Computed values

Formula; Symmetry; System; Theory; Remark; Result
HfZr2TiS8; -; neutral missing S atom (VS) (site 8 of 8) in a sheet, 36-atom cell, chemical potentials of the pure elements; DFT-r2SCAN; -; E_f 2.89 eV
monoclinic InAl4As2Sb3; Cm, no. 8; -; DFT-r2SCAN; -; ΔHf -0.36 eV per atom
orthorhombic La3Pt2NiZnSn2(010) slab; Amm2, no. 38; t_film = 19.4 Å; MACE-MPA-0 (machine-learned potential); -; surface energy γ 0.86 J/m^2
tetragonal Hf2TaRu; P4/mmm, no. 123; Zr-for-Hf substitution (ZrHf), site fraction 1/16; mBEEF; doubtful: it includes the strain energy of another functional's geometry; substitutional energy 0.16 eV
Nb4AlC2As; P-6m2; -; DFT-PBEsol; -; bulk elastic modulus 196 GPa
orthorhombic BaPtAl2(001) slab; Cmcm, no. 63; t_film = 11.0 Å; DFT-HSE06; -; theoretical band gap 0.00 eV
monoclinic Ti5V3C2N2; Cm, no. 8; O-for-C substitution (O_C) (next to 3 Ti and 3 V), site fraction 1/4; DFT-r2SCAN; -; "unit cell dimension a 6.938 Å; unit-cell parameter b 6.834 Å; lattice parameter c 5.988 Å; avg. dopant–NN distance (6 neighbors) 2.045 Å; relative change in volume per atom -0.664 %"
rhombohedral Zr3O(10-10) slab; R-3c, no. 167; t_film = 4.8 Å; optPBE-vdW; -; mean density of states in a window of roughly ±0.2 eV centred on EF 0.955 states/eV per atom